Computed values

r²SCAN run on Cu₂Ru₁₀Ir₁₅Co₉ (P3), large pair separation finished: shortest Cu–Cu distance = 4.840 Å
r²SCAN run on Mg₇CuSi₄ (Pm), large pair separation finished: shortest Cu–Cu distance = 4.078 Å